Simulation summary

nickel (No. 225), [211] tensile deformation with full transverse and shear relaxation by GGA-PBEsol → ΔV/V_0 at 1% tensile strain 0.4 %, ΔV/V_0 at 2.5% tensile strain 1.1 %, ΔV/V_0 at 5% tensile strain 2.3 %, ΔV/V_0 at 7.5% tensile strain 3.4 %
ruthenium metal (No. 194), ordered alloy formed by replacing 1 out of every 16 Ru atoms with W, electrically neutral P-6m2 cell of Ru15W, tensile test along [0001], fully relaxed apart from the imposed strain by r²SCAN → ΔV/V_0 at 14.1% tensile strain 8.2 %, ΔV/V_0 at 14.4% tensile strain 8.4 %, ΔV/V_0 at 15% tensile strain 8.7 %
aluminum arsenide (No. 216), triaxial tension, σ_1 = σ_2 = σ_3 by r²SCAN → relative volume change at 12% mean linear strain 40.5 %, relative volume change at 14% mean linear strain 48.2 %, relative volume change at 16% mean linear strain 56.1 %, relative volume change at 18% mean linear strain 64.3 %, relative volume change at 20% mean linear strain 72.8 %